[BEEF-vdW on rev-vdW-DF2 geometries] (0001) face of 4H-SiC fully covered with OH, one on each surface Si atom, ordered monolayer of the silanetriol C7H10O3Si (O-H* + R-Si(OH)3 → O-Si(OH)2R* + H2O, R = benzyl) (remark: not checked against measurements; on the hexagonally stacked one of this polytype's two terraces; the silanes aren't cross-linked; a small difference, which magnifies errors): reaction energy per additional molecule as coverage goes from 3.49 to 4.07 nm⁻² (negative if favourable) = 0.7 eV, reaction energy per additional molecule as coverage goes from 4.07 to 4.88 nm⁻² (negative if favourable) = 5.8 eV
[a collision-limit estimate on CCSD(T)//PBE0-D3(BJ)] gas-phase reaction W(CO)5(CNMe) → W(CO)4(CNMe) + CO, CNMe: methyl isocyanide (remark: not checked against measurements): log10 of an upper bound on the high-pressure rate constant in s⁻¹ at 200 °C = -1.3, log10 of an upper bound on the high-pressure rate constant in s⁻¹ at 300 °C = 2.2, log10 of an upper bound on the high-pressure rate constant in s⁻¹ at 400 °C = 4.7
[HSE06] diamond (carbon), substitutional Cd impurity, charge 0, spin 1, about C3v symmetry, nucleus: Cd with 12 C at 1.89 to 2.57 Å, part of the defect, 1.92 Å from the atom with the most spin (remark: the isotropic part lacks core polarization): cadmium-111 principal hyperfine constant smallest in magnitude = 302 MHz, second-largest-magnitude principal value of the ¹¹¹Cd hyperfine tensor = 302 MHz, ¹¹¹Cd principal hyperfine coupling of largest magnitude = 551 MHz
[HSE06 ΔSCF on r2SCAN+rVV10 geometries] hydroxylated α-Al2O3(0001) surface with 15.3 bridging OH groups per nm², Mg atom (bonded to 2 C, and to 3 O of the surface) of intact adsorbed Mg(EtCp)2, areal coverage of 0.73 per square nanometer (remark: its lab check passed, but had no case like this; partly dissociated, with a bond stretched by over 18%; its calibration, in a metal, may not carry over): Mg 2p3/2 core ionization energy (relative to the vacuum level of the surface with no adsorbate, calibrated using one experimental peak) = 53.89 eV
[PBEsol on r2SCAN+rVV10 geometries] w-Al0.67Sc0.33N(0001) capacitor (Pt(111) electrodes, shorted, V = 0), t = 8 cation planes, chain-ordered alloy with zigzag chains of the less abundant cation, fcc Pt lattice-matched to the film by strain, abrupt single-domain model, 1 ML Ti replacing the outermost electrode plane at the top interface, P away from the top interface (remark: not checked against measurements; an electrode reconstructed): ΔΦ_B,n,top relative to the unmodified interface = -1.13 eV
[HISS] interstitial C near the interface of SiO2 on 4H-SiC(1-100), 0.9 Å into the 4H-SiC from interface 1, bonded to 3 C at charge +2, bonded to 3 C + 1 Si at charge -2 (remark: one site in one model; includes a wider rearrangement of the stack; the defect moves or rebonds away from this site; the same calculation in HSE06 missed its lab check): +2/+1 CTL referenced to the 4H-SiC VBM = 0.78 eV, +1/0 CTL referenced to the 4H-SiC VBM = 2.01 eV, 0/-1 CTL referenced to the 4H-SiC VBM = 3.28 eV
[transition-state theory on r2SCAN+rVV10] α-cristobalite SiO2(101) surface with a single-silanol density of 4.9 nm⁻², reaction O-WF5* + N2H4 → O-WF4(NHNH2)* + HF (co-reactant's ligand exchange; following O-H* + WF6 → O-WF5* + HF; the grafted W is bonded to one O of the surface), lateral cell area of 1.63 nm² (remark: this method missed its lab check on barriers; a higher saddle may lie on the way; a lower path may exist; the products lie above the transition state): log10 of the rate coefficient in s⁻¹ for crossing the barrier out of the adsorbed state at 400 °C = 2.6
[LAK on r2SCAN geometries] amorphous 3:1:1 indium-gallium-zinc oxide, O atom (bonded to 2 In, 1 Ga and 1 Zn; 2.86 Å from the defect) at an O vacancy holding two H (charge 0; as two H on metals; the missing O was bonded to 1 In and 2 Ga; nearest metals Ga at 2.0 Å, Ga at 2.2 Å, In at 2.7 Å, In at 3.4 Å and In at 3.6 Å) (remark: such values missed their lab check; a learned potential made the glass): nuclear quadrupole coupling constant C_Q of ¹⁷O = -2.04 MHz
[DD-PBE0 on HSE06 geometries] m-hafnium oxide, O monovacancy complexed with Ba replacing Hf, charge +1, spin 1/2, on the O site with 3 Hf at a mean 2.08 Å, about C1 symmetry, nucleus: Hf with 7 O at 2.05 to 2.19 Å, 2.07 Å from the atom with the most spin (remark: this charge is never the stable one; the isotropic part lacks core polarization): isotropic hyperfine coupling constant of ¹⁷⁷Hf = -24.9 MHz, ¹⁷⁷Hf anisotropic hyperfine parameter b (A∥ = a + 2b) = 0.64 MHz
[r2SCAN] RhAl (space group Pm-3m), Sn migration by the vacancy mechanism, starting from Sn on Rh's site and a vacancy of Rh, whose lowest pair has Sn moved to Al's site (remark: this method missed its lab check; may not be converged with the cell's size; an upper bound): diffusion activation energy at constant vacancy concentration = 3.11 eV
[LAK on r2SCAN geometries] amorphous gallium-zinc oxide (1:2 Ga:Zn), H that isn't a hydroxyl's at an O vacancy holding one H (charge 0; with one electron trapped on metals) (remark: not checked against measurements; a learned potential made the glass; such forms are almost never the stable ones; some sites may ionize in a larger cell; some sites aren't minima in HSE06): isotropic part of the hydrogen-1 hyperfine tensor averaged over 24 sites = 56 MHz, A_iso(¹H) (min. of 24 sites) = -1.0 MHz, highest isotropic hyperfine constant a_iso of ¹H across 24 sites = 265 MHz, site-to-site variation in the isotropic ¹H hyperfine coupling (1σ, 24 sites) = 68 MHz, ¹H A_iso, averaged over the 4 sites where it is bonded to 1 Ga = 56 MHz, a_iso(¹H), mean of 11 sites with 1 Ga and 1 Zn bonded = 35 MHz
[r2SCAN+rVV10] clean Si(001)-2×1, with its top layer of Ge, neutral Pb atom on Si's site, 2.36 nm² cell: mean lead–host bond length in the ninth atomic layer = 2.57 Å
[RPBE//rev-vdW-DF2] reaction AlCpI2* → AlCpI* + I* on Al/Ir-terminated IrAl(110) (remark: an adsorbate's ring lies on the surface, and has nearly left its metal; no saddle was found on the path): ΔE_max of the proposed path vs. adsorbed reactant = 0.47 eV
[r2SCAN] amorphous 2:1:2 indium-gallium-zinc oxide, O atom (bonded to 2 In and 1 Zn at 2.01 to 2.06 Å), quenched sample no. 6, free of defects (remark: such values missed their lab check; a learned potential made the glass): nuclear quadrupole coupling constant C_Q of ¹⁷O = 3.74 MHz, electric field gradient asymmetry parameter = 0.61
[r2SCAN] AlN (space group P63mc), ordered alloy with B on 1 of 8 Al sites, wurtzite structure, neutral Al7BN8 cell of symmetry P3m1, in tension along [0001], other stresses relaxed (remark: the structure may change to another form before the highest stress): tensile stress (true) at 11.6% extension = 23.0 GPa, tensile stress (true) at 12.8% extension = 25.1 GPa, tensile stress (true) at 13.4% extension = 26.4 GPa, tensile stress (true) at 13.8% extension = 27.1 GPa, tensile stress (true) at 14.1% extension = 27.9 GPa
[HSE06 ΔSCF on r2SCAN+rVV10 geometries] p(2×2) asymmetric-dimer reconstruction of clean Ge(100), surface Ge atom (bonded to 3 Ge, and to Hf of the adsorbate; 0.4 Å below the adsorbate-free surface's top heavy atom) beside intact adsorbed HfCp(NMe2)3, areal coverage of 0.78 per square nanometer (remark: its lab check passed, but had no case like this; partly dissociated, with a bond stretched by over 18%; a 3p hole stands in for the 3d one): Ge 3d5/2 core ionization energy (relative to the vacuum level of the surface with no adsorbate, calibrated using one experimental peak) = 33.22 eV, binding energy offset of the germanium 3d5/2 photoemission peak from the substrate's own peak = -0.60 eV
[optB88-vdW//rev-vdW-DF2] reaction Ta(HN(CH3)2)(N(CH3)2)4(NH)* → Ta(N(CH3)2)4(NH)* + HN(CH3)2* on N-terminated ε-TaN(10-11) (remark: the same calculation in rev-vdW-DF2 missed its lab check): E_a from the adsorbed reactant = 0.16 eV
[harmonic transition-state theory on RPBE//rev-vdW-DF2] dissociation of adsorbed Al(N(CH3)2)3Br into adsorbed Al(N(CH3)2)3 and adsorbed Br on Al-terminated D0₂₃-ZrAl3(110): log10 of the rate constant of the forward reaction in s⁻¹ at 200 °C = 10.0, log10 of the rate constant of the forward reaction in s⁻¹ at 300 °C = 10.6, log10 of the rate constant of the forward reaction in s⁻¹ at 400 °C = 11.1, base-10 logarithm of the per-site reverse rate constant in s⁻¹ at 300 °C and unit coverages = 2.5
[rev-vdW-DF2] atomic H adsorbed on Al/Ni-terminated NiAl(110) precovered with 22.4 Ni per nm², 0.94 nm² cell (remark: this method missed its lab check on clean surfaces): energy of formation from H2(g) = -0.60 eV, ΔE_ads relative to the clean surface (positive = weaker adsorption) = -0.29 eV
[LC-ωPBE-D3(BJ)/SMD//B3LYP-D4] reaction in which H2SO5 in water oxidizes the silicon–germanium bond of the SiGe model cluster Si(GeH3)(OH)2-GeH3, 1 mol dm⁻³ preassociated etchant, 3 further water molecules treated explicitly, oxidation in more than one elementary step (remark: this method missed its lab check): Gibbs free energy of association of the separated reactants into the reactant complex at 25 °C = 8.6 kJ mol⁻¹, Gibbs energy of activation for TS1 measured from the separated reactants (Si-O formation and H transfer, 25 °C) = 54.5 kJ mol⁻¹, relative Gibbs energy of the intermediate adduct (25 °C, separated reactants taken as zero) = 47.1 kJ mol⁻¹, Gibbs energy of the second transition state relative to the separated reactants, Ge-O forms, Si-Ge breaks, O-O breaks and 2 H transfers, 25 °C = 89.6 kJ mol⁻¹, ΔG of the product complex vs. separated reactants (25 °C) = -474.1 kJ mol⁻¹
[PBEsol] cubic Cu (copper) (space group #225), Ga randomly substituted for Cu, c = 12.0/100 per lattice site: density = 9.15 g/cm^3, volume change relative to the perfect crystal with the same number of lattice sites (uncertainty at least 0.5 percentage points) = 3.5 %
[transition-state theory with Eckart tunneling on PBE0-D3(BJ)//ωB97X-D3(BJ)] homogeneous gas-phase protolytic reaction between WOCl4 and CH3SH producing WO(CH3S)Cl3 and HCl (remark: the same calculation in ωB97M-V missed its lab check on rates): log₁₀ of the rate coefficient in cm³ molecule⁻¹ s⁻¹ at 100 °C in the high-pressure limit = -15.5, log₁₀ of the rate coefficient in cm³ molecule⁻¹ s⁻¹ at 200 °C in the high-pressure limit = -15.2, log₁₀ of the rate coefficient in cm³ molecule⁻¹ s⁻¹ at 300 °C in the high-pressure limit = -15.0, log₁₀ of the rate coefficient in cm³ molecule⁻¹ s⁻¹ at 400 °C in the high-pressure limit = -14.9
[RPBE ΔSCF on r2SCAN+rVV10 geometries] clean Mo(110), surface Mo atom (bonded to 10 Mo, and to N of the adsorbate; 0.1 Å above the adsorbate-free surface's top heavy atom) beside intact adsorbed HNEt2, areal coverage of 0.89 per square nanometer (remark: its lab check passed, but had no case like this): Mo 3d5/2 binding energy (referenced to the Fermi level, calibrated to one measured line) = 227.80 eV, binding energy offset of the molybdenum 3d5/2 photoemission peak from the substrate's own peak = -0.10 eV
[r2SCAN+rVV10] β-Si3N4(0001) with surface densities of 6.0 NH2/nm² and 6.0 NH/nm², etch step (*N)2(*NH)Si(NH2) + HBr(g) → (*N)2(*NH)SiBr + NH3(g) (HBr replacing NH2), A = 1.50 nm² per surface cell (remark: not checked against measurements; a proton is already shared or passed in the adsorbed state): adsorption energy of the reactant in the initial state, negative when bound = -1.19 eV
[HSE06] β-Ga2O3 (space group C2/m), Mg on Ga's site next to Mg on Ga's site, charge +1, spin 3/2, on the Ga site with 6 O at a mean 2.00 Å and the Ga site with 6 O at a mean 2.00 Å, about C1 symmetry, nucleus: O with 2 Ga at 1.90 Å and 1 Mg at 2.11 Å, 4.93 Å from the atom with the most spin: p-orbital spin population in the atom's PAW sphere = 0.540 electrons
[r2SCAN+rVV10//rev-vdW-DF2] reaction H2* → 2 H* on Ru(10-15) precovered with 2.4 PhEt per nm², 1.69 nm² cell, PhEt: ethylbenzene (remark: the same calculation in rev-vdW-DF2 missed its lab check on clean surfaces' barriers; an adsorbed state may be short-lived; it may split as it lands; getting through the layer probably has a higher barrier; no saddle, as the path falls straight to the products): ΔE_max of the proposed path vs. adsorbed reactant = 0.02 eV
[r2SCAN] ZrSiO4 (space group I41/amd), interstitial Li, in the lowest form on its migration path (remark: not checked against measurements): minimum eigenvalue of the elastic dipole tensor P(q = +1), electron chemical potential at the VBM (positive for a defect that expands the host) = 1.7 eV, intermediate principal value of the elastic dipole tensor (positive = expansive) for charge state +1, Fermi level at the VBM = 6.0 eV, largest principal elastic dipole component, q = +1, Fermi level referenced to and set at the VBM (positive sign for lattice dilation) = 7.4 eV
[RPBE//rev-vdW-DF2] reaction Mo((CH3)3CN)2(N(CH3)2)2* → Mo((CH3)3CN)2(CH3NCH2)(N(CH3)2)* + H* on Si-terminated tetragonal MoSi2(112) precovered with 3.6 I per nm², lateral cell area: 1.65 nm² (remark: the reactant is unbound in this method, so this means little): E_a from the adsorbed reactant = 1.61 eV
[r2SCAN+rVV10] isolated slab with 6 metal-atom layers built from bulk P21/c ZrO2 in the (-111) orientation, Zr-site Ca doping in the second metal layer, 1 Ca and 1 vacant O site per 44 Å² of film, uncapped (remark: not checked against measurements; includes a move of the O vacancy to the surface): average effective coordination number of Ca = 6.8, average bond length d_avg at the Ca site = 2.328 Å, average atoms-in-molecules (AIM) charge on calcium = 1.58 e, shortest Ca–vacancy distance d(Ca–V_O) = 4.85 Å, bond-vector change averaged over bonds far from the dopants = 0.06 Å
[HSE06] rutile germanium dioxide, Ga replacing Ge, charge 0, spin 1/2, about Cs symmetry, nucleus: O with 3 Ge at 1.86 to 1.92 Å, 2.66 Å from the atom with the most spin, mean of 2 alike: ¹⁷O hyperfine coupling (A_xx + A_yy + A_zz)/3 = -1.54 MHz, anisotropic part b of the ¹⁷O hyperfine interaction (A∥ = a_iso + 2b) = -3.95 MHz, nuclear quadrupole coupling constant of ¹⁷O = 7.58 MHz, asymmetry parameter η = 0.10, spin density integrated over the atom's Voronoi cell = 0.018 electrons, p-orbital spin population in the atom's PAW sphere = 0.017 electrons
[r2SCAN-D4//ωB97X-D3(BJ)] the gas-phase protolysis SiH(N(CH3)2)(OH)2 + H2O → Si(N(CH3)2)(OH)3 + H2: 298 K reaction enthalpy = -114.4 kJ mol⁻¹
[PBEsol + spin-orbit coupling + Landauer transport] B at the Σ17 (530)[001] symmetric tilt grain boundary in bcc W, interstitial, 1.14 solute atoms per nm² (remark: the same calculation in r2SCAN missed its lab check on pure metals' clean boundaries; may not be converged): Δγ_GB (specific resistance change from the clean GB) = -0.080 fΩ m², AR = 1.55 fΩ m², mean electron reflection probability = 54.7 %, area-normalized Landauer conductance = 0.3538 ×10¹⁵ S/m²